First-principles data

compound  symmetry  system  method  remark  result
TaNb₂  I4/mmm, tetragonal  (001) facet, d_slab = 14.8 Å  HSE06  -  calculated VBM–CBM gap 0.00 eV
Fe₄Pt₅Ni  P4/mmm, tetragonal  (101) facet, d_slab = 10.6 Å  HSE06  doubtful: the cells may be in different spin or electronic states, so their differences needn't come from the stated change  magnetic moment 1.64 μB/atom